DFT results

freestanding (101)-oriented Hf$_{0.5}$Zr$_{0.5}$O$_2$ thin film 8 cation layers thick, cut from the ferroelectric orthorhombic Pca2_1 phase, polarization along the c axis, alternating Hf/Zr layers, coverage of 4 H$_2$O per 37 Å² on each surface / r2SCAN+rVV10 (remark: not checked against measurements; it may have no barrier to the lower form; only metastable) / mean cation–anion bond length in cation layer 7 (numbered from the positively polarized face): 2.135 Å / mean cation–anion bond length in cation layer 8 (numbered from the positively polarized face): 2.131 Å